First-principles data

* clean (110) surface of RuO2, reaction HfCl4 → HfCl3* + Cl* (dissociative adsorption), 1.18 nm² cell: r2SCAN+rVV10 (remark: not checked against measurements; r2SCAN+rVV10's magnetism here may be an artefact) adsorption energy before reaction (negative if bound) -3.30 eV, reaction energy (from the separated reactants to the product) -2.79 eV, reaction energy (from the separated reactants to the product, at the best site found) -4.36 eV
* the reaction TiBr4* + AlH2* → AlH2Br* + TiBr3* on Al-terminated γ-TiAl(110): r2SCAN+rVV10//rev-vdW-DF2 (remark: the same calculation in rev-vdW-DF2 missed its lab check; the slab's lower magnetic state isn't used) activation barrier from the separately adsorbed reactants 0.27 eV
* gaseous SiMe2(nBu)⁺, singlet, cation of: butyldimethylsilicon: ωB97X-D3(BJ) Hirshfeld charge on the Si atom 0.58 e, Hirshfeld charge on each methyl ligand 0.05 e, Hirshfeld charge on the butyl ligand 0.31 e
* tetragonal Mo5Si3 [I4/mcm], (100)-oriented surface, outer planes as cut: Mo2/Si2/Mo2/Mo2Si2 at depths of 0.0/0.6/1.4/2.2 Å, axes: 9.7 × 9.7 × 4.9 Å: RPBE//rev-vdW-DF2 (remark: not checked against measurements) surface energy 2.59 J/m2